| Compound | System | Theory | Remark | Result |
|---|---|---|---|---|
| the gas-phase dissociative ionization e⁻ + InMe2(OH) → InMe(OH) + CH3⁺ + 2 e⁻ | - | r²SCAN-D4//ωB97X-D3(BJ) | not checked against measurements | thermochemical threshold energy at 0 K 12.48 eV |
| gas-phase dissociation GeCl2(NMe3) → GeCl(NMe3) + Cl | - | ωB97M-V//ωB97X-D3(BJ) | not checked against measurements | bond dissociation energy at 0 K 4.20 eV |
| the reaction Ti(CH3C(CH2)CH3)F3* → TiF3* + CH3C(CH2)CH3* on Al-terminated γ-TiAl(110) | - | harmonic transition-state theory on RPBE//rev-vdW-DF2 | - | log10 of the forward rate constant in s⁻¹ (200 °C) 1.9; log10 of the forward rate constant in s⁻¹ (300 °C) 3.7; log10 of the forward rate constant in s⁻¹ (400 °C) 5.0 |
| clean Ru(0001) | surface Ru atom (bonded to H and 9 Ru; level with the adsorbate-free surface's top heavy atom; one of 4 alike) beside reacted SiH3(NMe2) (split into C2H6NSi (on Ru) and 3 × H (on Ru)), coverage 0.99 per nm² | r²SCAN+rVV10 | other products may be lower | bond length Ru-H 1.95 Å; shortest bond length Ru-Ru 2.57 Å; longest bond length Ru-Ru 2.72 Å |
| TiN(001)–monoclinic HfO2(010)–TiN(001) sandwich structure | mean line of the regular O atoms 3 to 5.5 Å from the metal in the monoclinic HfO2(010) in a stack | PBEsol ΔSCF on r²SCAN geometries | one small model of the interface; the stack has a lower, rebuilt form; the oxide's binding energies are probably too high | core-level O 1s binding energy (from the Fermi level, calibrated to one measured line) 531.31 eV |
| a-GaZnO (Ga:Zn = 2:1) | hydroxyl's O at interstitial H (charge +1) | LAK ΔSCF on r²SCAN geometries | a learned potential made the glass; without the cell's charged background, about 0.2 eV higher per unit of positive charge; some sites include a lasting rearrangement of the glass | core-level O 1s binding-energy shift (relative to its element's mean in the defect-free film, mean over 6 sites) 1.39 eV; core-level O 1s binding-energy shift (relative to its element's mean in the defect-free film, lowest of 6 sites) 1.04 eV; core-level O 1s binding-energy shift (relative to its element's mean in the defect-free film, highest of 6 sites) 1.89 eV |
| gas-phase reaction Al(CH3)ClI → AlCl + CH3I | - | CCSD(T)//PBE0-D3(BJ) | not checked against measurements | reaction enthalpy at 298 K 256.2 kJ/mol |
| formation of CH3N(CH2)NH2* and H* from (CH3)2NNH2* on the Mo/N-terminated β-Mo2N(001) slab | - | rev-vdW-DF2 | - | C-H distance in the transition state (breaking bond) 1.46 Å; magnitude of the transition state's imaginary frequency (rigid slab) 928 cm-1; net Bader charge on the adsorbate in the transition state -0.30 e; zero-point correction to the forward barrier -0.16 eV |
| otherwise clean Ge(001)-2×1, strained by +1.5% in its plane | reaction Cl* + H* → HCl(g) (recombinative desorption) at the two atoms of one dimer (Ge-Cl and Ge-H), 2.64 nm² cell | transition-state theory on rev-vdW-DF2//r²SCAN+rVV10 | r2SCAN+rVV10 missed its lab check on barriers; the products lie above the transition state | log10 of the rate constant of crossing the barrier in s⁻¹ (300 °C) 1.5; log10 of the rate constant of crossing the barrier in s⁻¹ (400 °C) 3.2; log10 of the rate constant of crossing the barrier in s⁻¹ (500 °C) 4.5 |
| P42/nmc tetragonal modification of HfO2 | clamped to the polar phase's (101) plane at 0% biaxial strain, in its own lowest orientation | DFT (LDA) | the same calculation in r2SCAN+rVV10 missed its lab check; functionals disagree widely | mean static permittivity (at fixed strain) 54.2; static permittivity normal to the film (at fixed strain, with its fourfold axis at about 45° to the film's normal) 45.5; lowest principal static permittivity (at fixed strain) 18.0; middle principal static permittivity (at fixed strain) 69.4; highest principal static permittivity (at fixed strain) 75.1 |
| HfO2 (polar orthorhombic, Pca2_1) co-doped with Al on 3.12% and Gd on 3.12% of cation sites, with charge-compensating vacancies on 1.56% of the O sublattice | stress-free, one quasi-random Hf30AlGdO63 cell | DFT-PBEsol | not checked against measurements | Hill bulk modulus 204 GPa; Hill shear modulus 101 GPa |
| electron-impact dissociative attachment of BHFCl gas forming BHCl and F⁻ | - | B2GP-PLYP-D3(BJ)//ωB97X-D3(BJ) | not checked against measurements | thermochemical threshold energy at 0 K 3.81 eV |
| otherwise H-covered Si(110) | band of the bend of GeH bonded to Ge and two Si (2 modes per cell) at the reacting site after the step SiH2Cl2(g) → SiHCl2* + H* (at two bonded surface atoms (bare Ge and bare Ge)), 1.3 nm² cell | r²SCAN+rVV10 | not checked against measurements; this method's intensities are noisy on Si and Ge, and weak ones by twofold or more; the product may have lower forms | infrared intensity (per cell, field normal to the surface) 0.6 km/mol |
| unsupported (101) slab of rutile GeO2 (space group P42/mnm) containing 6 cation layers | 2×1 cell, with 2 H2O taken up on each face per 46 Å² cell | LDA on r²SCAN+rVV10 geometries | not checked against measurements; sensitive to the arrangement of H | magnitude of the difference between its faces' vacuum levels 0.00 eV |
| interstitial H in amorphous InGaZnO4 | charge -1, as a hydroxyl whose O is bonded to Zn at 2.01 Å, Zn at 2.08 Å, In at 2.44 Å, with the next O 2.2 Å from H | DFT-r2SCAN | a learned potential made the glass; this method's wavenumbers just missed their lab check | harmonic O-H stretch wavenumber 3518 cm-1; O-H bond length 0.979 Å; Bader charge of H 0.61 e |
| amorphous oxide with a metal composition of In:Ga:Zn = 1:3:6 | In atom (neighbours O at 2.03, 2.17, 2.26 and 2.32 Å; H at 1.76 Å; nearest metal Zn at 3.38 Å; 1.76 Å from the defect) at an O vacancy holding one H (charge -1; as H on metal; the missing O was bonded to 2 In, 1 Ga and 1 Zn; nearest metals In at 2.0 Å, Zn at 2.0 Å, Ga at 2.5 Å, In at 2.6 Å and Zn at 3.1 Å) | HSE06 ΔSCF on r²SCAN geometries | not checked against measurements; a learned potential made the glass; the structure isn't a minimum in HSE06; metals trap two of the electrons, and in HSE06 such forms are almost never as stable as charge +1; includes a lasting rearrangement of the glass; without the cell's charged background, about 0.2 eV higher per unit of positive charge | core-level In 3d binding-energy shift (relative to its element's mean in the defect-free film) 0.11 eV |